DFT results

When Pb5S5SeSn (space group P3m1) (+3.6% biaxial strain in the (0001) plane) is calculated with DFT (LDA), the strain energy is 16.80 meV per atom and the average in-plane normal stress (+ tensile, − compressive) is 2.777 GPa. We ran r²SCAN+D3(BJ) on silicon dioxide (space group C2221) (+3% uniaxial strain along [001]) and found that its strain energy is 2.142 meV per atom and its uniaxial tensile stress (negative in compression) is 1.471 GPa. We ran DFT (PBEsol) on Ba2O6SeZn (space group Fm-3m) (-1.2% biaxial strain in the (001) plane) and found that its strain energy is 1.562 meV per atom and its average in-plane normal stress (+ tensile, − compressive) is -1.818 GPa. We ran DFT (r2SCAN) on Al2In4P3Sb3 (space group P3m1) (+1.6% uniaxial strain along [11-20]) and found that its strain energy is 1.539 meV per atom and its uniaxial tensile stress (negative in compression) is 1.179 GPa. When AlAs3Ga3P (space group Amm2) (+0.75% biaxial strain in the (001) plane) is calculated with DFT (PBEsol), the strain energy is 0.903 meV per atom and the average in-plane normal stress (+ tensile, − compressive) is 0.867 GPa. We ran rVV10 on bismuthinite (bismuth trisulfide) (-1.6% uniaxial strain along [001]) and found that its strain energy is 1.088 meV per atom and its uniaxial tensile stress (negative in compression) is -0.842 GPa. We ran DFT (PBEsol) on AlAs2Ga3Sb2 (space group R3m) (-1% uniaxial strain along [1-100]) and found that its strain energy is 0.537 meV per atom and its uniaxial tensile stress (negative in compression) is -0.722 GPa. When indium gallium zinc oxide (space group R3m) (-2% biaxial strain in the (11-20) plane) is calculated with DFT (r2SCAN), the strain energy is 7.464 meV per atom and the average in-plane normal stress (+ tensile, − compressive) is -4.913 GPa. We ran PET-OMat-S (machine-learned potential) on Cd3S3TeZn (space group P3m1) (+3% biaxial strain in the (0001) plane) and found that its strain energy is 10.37 meV per atom and its average in-plane normal stress (+ tensile, − compressive) is 2.034 GPa. We ran DFT (r2SCAN) on GaAl4N2P3 (space group I-4m2) (-1.6% biaxial strain in the (001) plane) and found that its strain energy is 4.611 meV per atom and its average in-plane normal stress (+ tensile, − compressive) is -2.955 GPa. When ordered In0.25Al0.75N (space group Amm2) (-1.5% biaxial strain in the (001) plane) is calculated with DFT (PBEsol), the strain energy is 4.022 meV per atom and the average in-plane normal stress (+ tensile, − compressive) is -3.667 GPa. When BeZn4S3Te2 (space group R3m) (-1% biaxial strain in the (10-10) plane) is calculated with DFT (PBEsol), the strain energy is 1.621 meV per atom and the average in-plane normal stress (+ tensile, − compressive) is -1.213 GPa. When Al3InPSb3 (space group R3m) (-1% uniaxial strain along [11-20]) is calculated with DFT (r2SCAN), the strain energy is 0.784 meV per atom and the uniaxial tensile stress (negative in compression) is -0.886 GPa. When AgNTi2Zr (space group P4/mmm) (+2% uniaxial strain along [110], other dimensions held) is calculated with PET-OMAD-S (machine-learned potential), the strain energy is 4.922 meV per atom and the uniaxial tensile stress (negative in compression) is 5.176 GPa. When 4H-germanium (-1.6% uniaxial strain along [11-20]) is calculated with SG4, the strain energy is 2.278 meV per atom and the uniaxial tensile stress (negative in compression) is -2.002 GPa. When ordered Mg0.5Hg0.5S (space group P3m1) (+1.5% uniaxial strain along [1-100]) is calculated with DFT (r2SCAN), the strain energy is 0.838 meV per atom and the uniaxial tensile stress (negative in compression) is 0.744 GPa. When FrI2K (space group R-3m) (-1.5% biaxial strain in the (0001) plane) is calculated with vdW-DF-cx, the strain energy is 0.788 meV per atom and the average in-plane normal stress (+ tensile, − compressive) is -0.161 GPa. When ordered Ge0.5Si0.5C (space group P-6m2) (+1% uniaxial strain along [11-20], other dimensions held) is calculated with GFN1-xTB (tight binding), the strain energy is 2.132 meV per atom and the uniaxial tensile stress (negative in compression) is 3.721 GPa. When Al4AsP2Sb (space group Amm2) (+1.5% biaxial strain in the (001) plane) is calculated with GFN1-xTB (tight binding), the strain energy is 2.615 meV per atom and the average in-plane normal stress (+ tensile, − compressive) is 1.244 GPa. We ran PET-OMat-S (machine-learned potential) on InBi (space group P4/nmm) (+1.5% shear strain between [100] and [001]) and found that its strain energy is 0.407 meV per atom and its shear stress is 0.271 GPa. We ran DFT (PBEsol) on wurtzite AlN (space group P63mc) (+0.75% shear strain between [0001] and [1-100]) and found that its strain energy is 0.205 meV per atom and its shear stress is 0.831 GPa. When perovskite potassium tantalum oxide (+2.4% uniaxial strain along [001], other dimensions held) is calculated with vdW-DF-C09, the strain energy is 9.607 meV per atom and the uniaxial tensile stress (negative in compression) is 9.755 GPa. When MgPt2ScY (space group I-4m2) (+1% biaxial strain in the (001) plane) is calculated with PET-OMat-S (machine-learned potential), the strain energy is 1.423 meV per atom and the average in-plane normal stress (+ tensile, − compressive) is 1.063 GPa. When LaCu2InO4 (space group P-3m1) (-3% biaxial strain in the (0001) plane) is calculated with SevenNet-0 (machine-learned potential), the strain energy is 13.12 meV per atom and the average in-plane normal stress (+ tensile, − compressive) is -4.360 GPa.